DFT results

At the r2SCAN+rVV10//rev-vdW-DF2 level, the reaction CH2NC* → CH2* + CN* on Mo(110) (remark: not checked against measurements) shows a surface reaction energy ΔE, each adsorbate in its own cell of -1.35 eV.
According to rev-vdW-DF2//r2SCAN+rVV10, the reaction O-H* + Hf(MeCp)2Me(OMe) → O-Hf(MeCp)2Me* + MeOH (Hf(MeCp)2Me(OMe) = methoxo(methyl)bis(methylcyclopentadienyl)hafnium) at a full inhibitor layer of butanethiol (bound by BuSH + OH* → C4H9S* + H2O; 3.3 per nm²) on amorphous HfO2 with 6.7 OH per nm² (1.19 nm² cell) (remark: not checked against measurements; a surface atom is drawn up, over an unknown barrier; one patch of a glass that a learned potential made; other bonds change too; the separated products may be too high) has a reaction energy between isolated reactants and isolated products of 0.77 eV.
At the optB88-vdW//rev-vdW-DF2 level, the reaction Mo((CH3)3CN)(N(CH3)2)* → Mo((CH3)3CN)* + N(CH3)2* on Si-terminated Mo5Si3(110) (remark: this method puts whole depositions too far uphill; a ligand is bound by another atom than usual) shows a surface reaction energy ΔE, each adsorbate in its own cell of -0.08 eV.
At the r2SCAN+rVV10//rev-vdW-DF2 level, the reaction CHCCHCCCH* → CHCCCHCC* + H* on Ru(10-11) (remark: not checked against measurements) shows a surface reaction energy ΔE, each adsorbate in its own cell of -0.15 eV.